Calculated properties

compound  space group  functional  bulk modulus B_0 [GPa]
RuCoMn2Y2Ge4  No. 21  MACE-MPA-0 (machine-learned potential)  113
Fe2CoGe  P4/mmm  DFT-HSE06  131
TiZnF6  No. 225  DFT-PBEsol  92
Hg4ZnSe4Te  No. 119  MACE-MPA-0 (machine-learned potential)  41
BaPdInSn2  I4mm  DFT-PBEsol  62
MoW2Ta3  No. 156  DFT-PBEsol  257
BaAu2SnO2Se2  C2  DFT-PBEsol  14
IrCo5Sc2B4  No. 65  DFT-PBEsol  247
RhNiCuIn  F-43m  PET-OMat-S (machine-learned potential)  155
Hf2Mg2As3P  No. 6  PET-OMat-S (machine-learned potential)  81
LaReSi2  Cmcm  DFT-PBEsol  123
Zr3CuGa5  P-62m  DFT-PBEsol  122
ThMgRb2Se4  No. 10  PET-OMat-S (machine-learned potential)  33
Hf4Ge4Se3S  No. 107  PET-OMat-S (machine-learned potential)  111
Nb4Ta3TiSi4  C2/m  DFT-PBEsol  191
KNaCdO2  C2/m  DFT-PBEsol  36